Mg3Sn4GeO8 in Pm, at 4.5 GPa by hybrid DFT (HSE06) => theoretical energy band gap 0.70 eV
monoclinic La$_{7}$YO$_{12}$ in No. 6, +1.6% biaxial strain in the (001) plane, other dimensions held by DFT (r2SCAN) => theoretical energy band gap 2.90 eV
InAlPAs in P3m1, +1.5% uniaxial strain along [1-100] by MGGAC => theoretical energy band gap 1.86 eV
tetragonal SiSn in No. 82 by PBE0 => theoretical energy band gap 1.61 eV